Computed values

Sc3InN4 [C2/m] by LDA => hole eff. mass (directional harmonic avg.) 0.559 mₑ
Ag₂ClH [R-3m, No. 166] by PBE => hole eff. mass (directional harmonic avg.) 0.118 mₑ
InN₃ScY [Imm2, No. 44], keeping the YScGaN₃ lattice by PBEsol => hole eff. mass (directional harmonic avg.) 0.546 mₑ
double perovskite Cl₆Cs₂NaY by GLLB-SC (remark: doubtful) => hole eff. mass (directional harmonic avg.) 2.130 mₑ
SrPbTi2O6 [Pmm2], -2.25% biaxial strain in the (010) plane, other dimensions held by PBEsol (remark: doubtful) => hole eff. mass (directional harmonic avg.) 0.800 mₑ
SrMg2N2 [P4mm], -1.5% uniaxial strain along [100], other dimensions held by TPSS => hole eff. mass (directional harmonic avg.) 1.179 mₑ
wurtzite CdSe, under biaxial strain of +1.2% in the (0001) plane by r2SCAN => hole eff. mass (directional harmonic avg.) 0.255 mₑ, E_strain 1.860 meV per atom, mean in-plane normal stress in the tension-positive convention 0.981 GPa; vs experiment: unstrained CdSe (P63mc): hole mass 0.6 m_e
Cu₂Li₂S₄Sn [I-42m, No. 121] by PBE => hole eff. mass (directional harmonic avg.) 0.298 mₑ
SrZrO3 [Imma] by rev-vdW-DF2 (remark: doubtful) => hole eff. mass (directional harmonic avg.) 2.228 mₑ
ClLi₄P [R-3m, No. 166], under biaxial strain of +1% in the (0001) plane by PBEsol (remark: doubtful) => hole eff. mass (directional harmonic avg.) 0.468 mₑ
Al3B5N8 [Cm], +1% uniaxial strain along [100] by GLLB-SC (remark: doubtful) => hole eff. mass (directional harmonic avg.) 0.725 mₑ
brookite O₂Ti, under biaxial strain of +1% in the (001) plane by RPBE => hole eff. mass (directional harmonic avg.) 1.542 mₑ; vs experiment: unstrained O2Ti (anatase, I41/amd): hole mass 0.8 m_e (298 K)
anatase HfO2 [I41/amd], -1% biaxial strain in the (001) plane by LDA (remark: doubtful) => hole eff. mass (directional harmonic avg.) 1.152 mₑ
Bi₂FeLaO₆ [R3, No. 146], at p = 5 GPa by r2SCAN (remark: doubtful) => hole eff. mass (directional harmonic avg.) 2.042 mₑ
AlAs₂In₅P₄ [P3m1, No. 156] by r2SCAN => hole eff. mass (directional harmonic avg.) 0.217 mₑ
Ga4InN5 [R-3m], -0.5% biaxial strain in the (0001) plane by PBEsol (remark: doubtful: the k-points may have missed a band edge, or a crossing of bands) => hole eff. mass (directional harmonic avg.) 0.646 mₑ
Al₃As₇Ga₄ [Cm, No. 8], ordering with Cm symmetry, 48% of pairs unlike by PBEsol => hole eff. mass (directional harmonic avg.) 0.144 mₑ
P₂S₆Zr [Fdd2, No. 43], under biaxial strain of +1.2% in the (100) plane by PBE => hole eff. mass (directional harmonic avg.) 1.523 mₑ
CdSn3O4, sheet, on the lattice of MgSn3O4 by PBEsol => hole eff. mass (directional harmonic avg.) 8.060 mₑ
rock-salt CsI, under biaxial strain of -3% in the (001) plane by PBE+D3(BJ)+SOC => hole eff. mass (directional harmonic avg.) 0.922 mₑ, E_strain 10.63 meV per atom, mean in-plane normal stress in the tension-positive convention -1.092 GPa
ordered BaZr₀.₅Ti₀.₅O₃ [P4/mmm, No. 123], at p = 16 GPa by PBE+U (remark: doubtful) => hole eff. mass (directional harmonic avg.) 1.185 mₑ
BiI₄Tl [Cmmm, No. 65] by revPBE+D3(BJ) => hole eff. mass (directional harmonic avg.) 0.441 mₑ
AgBr₆K₂Sb [Fm-3m, No. 225] by PBEsol => hole eff. mass (directional harmonic avg.) 0.294 mₑ
O₈P₂Zn₃ [C2/c, No. 15], uniaxially strained by -2.4% along [001] by PBE (remark: doubtful) => hole eff. mass (directional harmonic avg.) 3.572 mₑ
CaZn2P2 [P-3m1], -1% biaxial strain in the (0001) plane by SCAN => hole eff. mass (directional harmonic avg.) 0.242 mₑ, E_strain 2.386 meV per atom, mean in-plane normal stress in the tension-positive convention -1.956 GPa
chalcopyrite BCuS₂, under biaxial strain of -2.4% in the (001) plane by PBEsol => hole eff. mass (directional harmonic avg.) 0.591 mₑ, E_strain 10.03 meV per atom, mean in-plane normal stress in the tension-positive convention -4.934 GPa
orthorhombic BF₄Na, +3.6% shear deformation between [010] and [001] by PBEsol (remark: doubtful) => hole eff. mass (directional harmonic avg.) 6.915 mₑ
O₆Pb₂SnTi [I4mm, No. 107], (001) plane strained biaxially by +1.6%, remaining dimensions unchanged by r2SCAN => hole eff. mass (directional harmonic avg.) 0.723 mₑ, E_strain 6.662 meV per atom, mean in-plane normal stress in the tension-positive convention 5.363 GPa
ordered In₀.₃₇₅Ga₀.₆₂₅Se, two-dimensional structure, under an in-plane biaxial strain of -1% by LDA => hole eff. mass (directional harmonic avg.) 2.164 mₑ, E_strain 1.943 meV per atom, average in-plane stress (tensile positive) -0.927 N/m
ordered Sn₀.₅Si₀.₅O₂ [P2₁, No. 4] by PBE (remark: doubtful) => hole eff. mass (directional harmonic avg.) 4.526 mₑ
GeLi₂S₄Sr [I-42m, No. 121], under biaxial strain of -0.8% in the (001) plane by GLLB-SC => hole eff. mass (directional harmonic avg.) 0.845 mₑ
ordered In₀.₇₅Ga₀.₂₅P [Pmm2, No. 25], under biaxial strain of +3% in the (001) plane by PBE+D3(BJ) => hole eff. mass (directional harmonic avg.) 0.131 mₑ